Calculated properties

HfO$_{4}$Zr in Pc, monoclinic, Ti substitutional on Hf complexed with a H interstitial, polar orthorhombic phase, Hf and Zr in alternate (001) planes, charge -3, C1 symmetry
functional: r²SCAN
bond length r(H–Zr) in the defect centre: 1.959 angstrom
net μ$_{spin}$: 2 Bohr magnetons